[SevenNet-0 (machine-learned potential)] K₂AuCoO₄ (Pm): modulus of rigidity (Hill average) = 11.11 GPa, modulus of elasticity (Hill average) = 30.29 GPa, largest normal-mode wavenumber at the simulation cell's Brillouin-zone center = 563.9 cm-1, Voigt-Reuss-Hill Poisson ratio ν_VRH = 0.363, speed of sound (longitudinal, polycrystalline) = 3.495 km/s, transverse sound velocity vt of the polycrystalline aggregate = 1.620 km/s
[PET-OMat-S (machine-learned potential)] Cd₄Zn₃Se₇ (R3m): bulk elastic modulus = 48 GPa
[DFT (PBEsol)] Ba₂AuSb (Fm3̄m), +1.5% equibiaxial strain in (001): theoretical energy band gap = 0.50 eV
[SG4] Sr₄Sb₂O (I4mm): theoretical minimum direct band gap = 0.957 eV
[DFT (PBEsol)] CaF2-type NiSi₂, -1% equibiaxial strain in (001): lowest q = 0 optical phonon frequency ν_opt (minus sign if imaginary) = 312.9 cm-1, phonon contribution to the basal-plane electrical resistivity at 300 K = 11.12 uOhm cm, 300 K lattice-scattering resistivity along c = 10.39 uOhm cm, electron-phonon coupling parameter = 0.266, average distance an electron travels between collisions at 300 K = 13.67 nm; vs experiment: unstrained NiSi2 (Fm-3m): resistivity = 50 μΩ cm (approximate)
[DFT (r2SCAN)] SOCl₂ (P2₁/m), under 1 GPa pressure: theoretical energy band gap = 3.47 eV
[vdW-DF3-opt2] HfSnPtSe₆ (R3), -1.2% equibiaxial strain in (0001): E_strain = 2.653 meV atom⁻¹, mean in-plane stress σ∥ (positive = tensile) = -1.283 GPa
[PBE0] InB2N2P (I-4m2): theoretical minimum direct band gap = 1.715 eV
[PET-OMAD-S (machine-learned potential)] RuGa₂ (Fddd), +2% equibiaxial strain in (100): atomic volume = 14.2 Å³ per atom
[DFT (r2SCAN)] ordered BaZn₀.₅Cd₁.₅Ge₂ (C222), with the lattice vectors of Ba₂MgCd₃Ge₄: lowest q = 0 optical phonon frequency ν_opt (minus sign if imaginary) = 36.47 cm-1
[DFT (PBEsol)] Co₆ZnGaSn₄ (P6/mmm): atomic volume = 15.7 Å³ per atom
[hybrid DFT (HSE06)] Mg₂SiO₄ (I4̄2d): theoretical minimum direct band gap = 6.439 eV; vs experiment: Mg2SiO4 (forsterite, Pnma): band gap = 8.7 eV (300 K, normal-incidence specular reflectance)
[BLYP] YIr₂Al₃ (P6/mmm) (remark: doubtful: it includes the strain energy of another functional's geometry): formation energy from the elements = -0.89 eV per atom
[PET-MAD-S 1.6 (machine-learned potential)] Cu2Al (C2/m): lowest q = 0 optical phonon frequency ν_opt (minus sign if imaginary) = 111.1 cm-1
[DFT (r2SCAN)] Zr₃Sc₃Ru₂Pd₄ (I4/mmm), +1.6% equibiaxial strain in (110): lowest q = 0 optical phonon frequency ν_opt (minus sign if imaginary) = 59.57 cm-1
[PET-OMat-S (machine-learned potential)] V₄W (I4/m): elastic stiffness coefficient c44 = 19.39 GPa, Voigt-Reuss-Hill Poisson ratio ν_VRH = 0.426, speed of sound (longitudinal, polycrystalline) = 4.968 km/s, transverse sound velocity vt of the polycrystalline aggregate = 1.787 km/s, Debye temperature from elastic constants = 250.8 K